r²SCAN+rVV10 predicts that the reaction Si-O + CH3OH → Si-OCH3 + H-O of one molecule with one Si-O bond in phosphosilicate glass with one P to eight Si (modelled as Si32P4O74) (at one 1.63 Å bond picked for a low transition state and for a low product, with the attacked Si bonded to 4 O, and the leaving O to 2 Si at an angle of 126° to the bond, before the molecule comes) (remark: the glass is a bond-switching model) has a Bader charge of the attacked Si of 3.26 e and a Bader charge of the leaving O of -1.63 e.
PBEsol on r²SCAN geometries predicts that the recoil ejection of S from the surface of initially adsorbate-free Mo(100) slab with S added at an areal density of 10.1 nm⁻² (outermost S atom with 4 S-Mo bonds to the surface, recoil along the outward surface normal, 0.79 nm² cell, 0 K) (remark: the same calculation in r2SCAN missed its lab check on differences between elements' cohesive energies) has a frozen-atom removal energy (to take neutral S far away with every atom frozen) of 6.10 eV.
transition-state theory on rev-vdW-DF2//r²SCAN+rVV10 predicts that the reaction N-H* + TiBr4 → N-TiBr3* + HBr (first ligand exchange) on β-Si3N4(0001) with 6.0 NH2 and 6.0 NH per nm² (1.50 nm² cell) (remark: r2SCAN+rVV10 missed its lab check on barriers; a lower path may exist) has a log10 of the rate constant of crossing the barrier in s⁻¹ (from an intermediate, 300 °C) of 5.6 and a log10 of the rate constant of crossing the barrier in s⁻¹ (from an intermediate, 400 °C) of 6.6.
rev-vdW-DF2//r²SCAN+rVV10 gives the reaction Ti* + Htfac(g) → Ti(tfac)* + H* (on O) (tfac = trifluoroacetylacetonate) at a top Ti atom (originally bonded to 5 O) on adsorbate-free anatase TiO₂(101) (surface unit cell of 1.55 nm²) (remark: not checked against measurements) a reaction energy of the ligand's uptake of -1.10 eV.
DFT-r2SCAN gives As on Ga's site in zinc-blende GaP in F-43m (net spin 0 μB at charge 0 and 1 μB at charge -1) (remark: the carrier changes its orbital on the way; from an extrapolated curve; such barriers missed their lab check, and real ones can be far lower) a classical capture barrier from the configuration-coordinate curves (electron capture at charge 0) of 0.11 eV and a Marcus capture barrier (electron capture at charge 0) of 0.12 eV.
r²SCAN ΔSCF on r²SCAN+rVV10 geometries predicts that an O atom (in a molecule with no bond to the surface; bonded to C; one of 3 alike) of intact adsorbed tricarbonyl(2,3-dimethylbutadiene)ruthenium on hydroxylated (0001) surface of α-Al₂O₃ with a bridging OH density of 15.3 nm⁻² (adsorbed at a surface density of 0.73 × 10¹⁴ per cm²) (remark: not checked against measurements) has a core-level O 1s binding-energy shift (relative to O bonded to C in gaseous Ru(dmbd)(CO)3) of -1.20 eV, an initial-state part of the O 1s shift (relative to O bonded to C in gaseous Ru(dmbd)(CO)3) of -0.56 eV and a final-state (screening) part of the O 1s shift (relative to O bonded to C in gaseous Ru(dmbd)(CO)3) of -0.64 eV.
r²SCAN+rVV10 predicts that a C atom (in C4H9S; bonded to 2 H, C and S) of reacted BuSH (split into C4H9S (on Zr) and H (on O)) on bare monoclinic ZrO2(-111) (coverage 0.75 per nm²) (remark: other products may be lower) has a bond length C-H of 1.09 Å, a bond length C-C of 1.52 Å, a bond length C-S of 1.83 Å and a height above the adsorbate-free surface's top heavy atom of 2.3 Å.
r²SCAN+rVV10 gives the reaction SiH3(NiPr2) → SiH3* + NiPr2* (dissociative adsorption) on bare Al(111) facet (surface cell area 1.10 nm²) a Si-N distance at the transition state (a bond that the reaction breaks) of 2.43 Å and a lower bound on the transition state's imaginary frequency of 59 cm-1.